{"formula": "bare Si0.5Ge0.5(100), with buckled dimers (p(2×2))", "case": "F atom (in F5W; bonded to W, and to Si of the surface) of reacted WF6 (split into F5W (on Ge and Si) and F (on Si)), coverage 0.82 per nm²", "xc": "r²SCAN ΔSCF on r²SCAN+rVV10 geometries", "remark": "not checked against measurements; one random arrangement of the alloy; other products may be lower", "initial-state contribution to the F 1s core-level shift relative to F bonded to W in gas-phase WF6 [eV]": -0.25}